{"formula": "amorphous In-Ga-Zn oxide (In:Ga:Zn = 1:1:2)", "case": "18 In atoms, defect-free, quenched sample 4", "xc": "DFT (r2SCAN)", "remark": "not checked against measurements; a learned potential made the glass", "In 1s XPS binding energy shift from the all-In average (initial-state approximation, mean of the 7 sites coordinated to 5 O) [eV]": 0.03, "In 1s XPS binding energy shift from the all-In average (initial-state approximation, mean of the 9 sites coordinated to 6 O) [eV]": -0.15}